First-principles data

| formula | space group | case | method | remark | result |
|---|---|---|---|---|---|
| V_O–H complex near the a-HfO$_{2}$/a-InGaZnO$_{4}$ interface | - | d$_{int}$ = 1.0 Å (in a-InGaZnO$_{4}$, from interface #1) | HISS | one site in one model; one charge is only metastable; the glass itself may hold the carrier; the same calculation in HSE06 missed its lab check | transition level above valence band of amorphous InGaZnO4 (0/-1) 3.62 eV |
| SrPd2P2 | I4/mmm | r2SCAN structure | DFT-PBEsol | - | ballistic conductance per area (across the (001) plane) 0.644 ×10¹⁵ S/m²; ballistic conductance per area (across the (100) plane) 0.481 ×10¹⁵ S/m²; ballistic conductance per area (across the (110) plane) 0.487 ×10¹⁵ S/m²; ballistic conductance per area (across the (101) plane) 0.517 ×10¹⁵ S/m²; ballistic conductance per area (across the (111) plane) 0.501 ×10¹⁵ S/m² |
| amorphous indium gallium zinc oxide with an atomic ratio of In:Ga:Zn = 1:1:4 | - | O atom (neighbours Zn at 1.91 Å (which has 3 O), Zn at 1.96 Å (4 O), Zn at 1.98 Å (4 O), Zn at 2.02 Å (4 O); 2.9 Å from the defect) at an O vacancy (charge +2; the missing O was bonded to 1 In, 1 Ga and 1 Zn; nearest metals In at 2.2 Å, Zn at 2.3 Å, Ga at 2.8 Å, Zn at 3.1 Å and Zn at 3.4 Å) | DFT (r2SCAN) | not checked against measurements; a learned potential made the glass; without the cell's charged background, about 0.2 eV higher per unit of positive charge; with the core hole its sign may differ | initial-state O 1s binding-energy shift (relative to its element's mean in the defect-free film) 0.86 eV; initial-state O 1s binding-energy shift (relative to the same atom without the defect) 0.43 eV |
| Rh(CH$_{2}$CHCH$_{2}$)(CO)$_{2}$ + SiH$_{3}$N(CH$_{3}$)$_{2}$ → Rh(N(CH$_{3}$)$_{2}$)(CO)$_{2}$ + SiH$_{3}$CH$_{2}$CHCH$_{2}$ (ligand exchange, gas phase) | - | - | transition-state theory with Eckart tunneling on PBE0-D3(BJ)//ωB97X-D3(BJ) | not checked against measurements | log10 of the rate constant in cm³ molecule⁻¹ s⁻¹ (100 °C, high-pressure limit) -33.3; log10 of the rate constant in cm³ molecule⁻¹ s⁻¹ (200 °C, high-pressure limit) -29.8; log10 of the rate constant in cm³ molecule⁻¹ s⁻¹ (300 °C, high-pressure limit) -27.5; log10 of the rate constant in cm³ molecule⁻¹ s⁻¹ (400 °C, high-pressure limit) -25.9 |
| gaseous Rh(MeCp)(CO)⁺ | - | doublet, cation of: carbonyl(methylcyclopentadienyl)rhodium | ωB97X-D3(BJ) | - | shortest Rh-C distance (center to ligand) 1.964 Å; longest Rh-C distance (center to ligand) 2.245 Å; C-Rh-MeCp angle 130 degrees |
| NH/CoAl(110), Al/Co-terminated surface | - | 0.91 nm² surface supercell | rev-vdW-DF2 | - | work function (1.1 per nm²) 4.75 eV; mean Bader charge per adsorbate (1.1 per nm²) -1.06 e; work function (4.4 per nm²) 4.04 eV; mean Bader charge per adsorbate (4.4 per nm²) -1.07 e; work function (6.6 per nm²) 3.53 eV; mean Bader charge per adsorbate (6.6 per nm²) -1.16 e |
| the gas-phase dissociation AlMeBr⁺ → AlBr + CH3⁺ | - | - | ωB97M-V//ωB97X-D3(BJ) | not checked against measurements | dissociation energy at 0 K 4.35 eV |
| ZnInGaO$_{4}$ | R3m | Mn$_{\mathrm{Ga}}$ defect | r²SCAN with HSE06 band edges | less sure for a partly filled d or f shell; the carriers may be the host's own; a charge may not be stable; the host's gap may be too narrow; this method missed its lab check | transition level above valence band (+2/+1) 0.39 eV; transition level below conduction band (+2/+1) 2.63 eV |
| aqueous conversion of [Y(NO3)(H2O)7]²⁺ (capped square antiprismatic, singlet, ligand bound by 2 O) to [Y(NO3)(H2O)6]²⁺ (square antiprismatic, singlet, ligand bound by 2 O) | - | balanced by liquid water; ligand, in any protonation state: nitrate | r²SCAN-D4/SMD//B3LYP-D4 with no outer waters | not checked against measurements | standard Gibbs energy change at 25 °C 0.4 kJ/mol |
| bare copper(111) | - | reaction [CH3O3S]* + Ru(EtCp)2 → EtCp* + [CH3O3S]Ru(EtCp) (Ru(EtCp)2 = bis(ethylcyclopentadienyl)ruthenium) at a full inhibitor layer of methanesulfonic acid (bound by MeSO3H → CH3SO3* + ½ H2; 5.4 per nm²), lateral cell area 1.48 nm², under 10 Pa of gas | transition-state theory on optB88-vdW//r²SCAN+rVV10 | not checked against measurements; a higher saddle may lie on the way; a surface atom is drawn up, over an unknown barrier; an inhibitor lifts off the surface, over an unknown barrier; from a constrained structure, not a true saddle; the reference layer relaxed to a lower form; the true top may be higher; with estimated vibrations | Arrhenius activation energy of the reaction from the adsorbed state (250 °C) 3.43 eV; log10 of the rate constant of the reaction from the adsorbed state in s⁻¹ (250 °C) -19.2; log10 of the reaction probability per collision (250 °C) -30.4 |
| atomic O adsorbed on Mo(110) precovered with 3.6 Br per nm² | - | 1.12 nm² cell | optB88-vdW//rev-vdW-DF2 | the same calculation in rev-vdW-DF2 missed its lab check on clean surfaces | formation energy (against H2O(g) and H2(g)) -1.85 eV; change in adsorption energy from the clean surface (positive if weaker) 0.06 eV |
| In-Zn-O in the amorphous phase (In:Zn at. ratio 1:2) | - | O atom (bonded to 3 In and 1 Zn at 1.97 to 2.40 Å), defect-free, melt-quenched sample 1 | LAK on r²SCAN geometries | such values missed their lab check; a learned potential made the glass | quadrupole coupling C_Q of ¹⁷O 2.67 MHz |